Calculated properties

We ran r²SCAN+SOC on a neutral nitrogen-on-arsenic antisite in hexagonal As1 La1 N1 Zn1 (space group P63mc, No. 186) (cell size N_atoms = 32) and found that its density of states within about 0.4 eV of the Fermi energy is 0.696 states/eV per atom.

When hexagonal Fe1 Ge2 In3 Sc3 (10-10) (space group P-62m, No. 189) (18.3 Å thick) is calculated with PET-OMat-S (machine-learned potential), the surface energy is 0.92 J/m².

We ran LDA on gallium substituting for silicon in trigonal Ge5 Si1 (space group P31m, No. 157) (substitution level 1/6) (remark: doubtful: it includes the strain energy of another functional's geometry) and found that its energy of substitution is -0.05 eV.

When rhombohedral Co2 Fe2 Ge1 (space group R-3m, No. 166) is calculated with PBEsol (remark: without LO-TO splitting), the highest-frequency Γ mode without LO–TO splitting is 283 1/cm.

When rhombohedral Cd3 Mg2 Se1 Te4 (space group R3m, No. 160) is calculated with MACE-MPA-0 (machine-learned potential), the lowest q = 0 optical phonon frequency ν_opt (minus sign if imaginary) is 20.88 1/cm.

We ran r2SCAN on a neutral indium-on-lanthanum antisite (10-fold site) in tetragonal Ge1 In4 La3 (space group I4/mcm, No. 140) (cell size N_atoms = 32) and found that its density of states within about 0.4 eV of the Fermi energy is 0.581 states/eV per atom.

When tetragonal Ga2 Mg1 Y2 (100) (space group P4/mbm, No. 127) (14.6 Å thick) is calculated with HISS+SOC, the density of states within about 0.2 eV of the Fermi energy is 0.550 states/eV per atom.

We ran HSE06 on barium substituting for strontium (next to 4 Ag and 3 Ga) in orthorhombic Ag1 Ga1 Sr2 (space group Amm2, No. 38) (substitution level 1/12) and found that its density of states within about 0.4 eV of the Fermi energy is 0.657 states/eV per atom.

When Cl substituting for Te (next to 3 Be and 1 Zn) in Be3HgZn2Te6 (space group P3m1) (1 in 18) is calculated with LDA (remark: doubtful: it includes the strain energy of another functional's geometry), the energy of substitution is 0.80 eV.

When the (001) surface of MgNb2S4 (space group Pnnm) (6.7 Å film) is calculated with LDA (remark: doubtful: it includes the strain energy of another functional's geometry), the surface energy is 1.76 J/m².

When Ge3Si3N8 (space group Cc) is calculated with PBEsol, the total (electronic + ionic) dielectric constant is 9.1.

We ran SOGGA on monoclinic Al1 Cs1 Se2 (001) (space group C2/c, No. 15) (11.1 Å thick) (remark: doubtful: it includes the strain energy of another functional's geometry) and found that its surface energy is 0.45 J/m².

We ran PBEsol on the (101) surface of Ti5AlPb2 (space group I4/mcm) (11.6 Å film) and found that its work function is 3.90 eV.

We ran PBEsol on monoclinic K2 Pb1 Se4 Sn2 (space group C2/m, No. 12) and found that its computed energy gap is 0.60 eV.

When a (10-10) film of Sc3Pt2 (about 12 Å thick, with Ni for the outermost Pt) is calculated with r2SCAN, the density of states within about 0.2 eV of the Fermi energy is 0.800 states/eV per atom.

When tetragonal Ba4 P1 Sn1 (101) (space group P4/mmm, No. 123) (9.1 Å thick) is calculated with r²SCAN+SOC, the work function is 1.63 eV.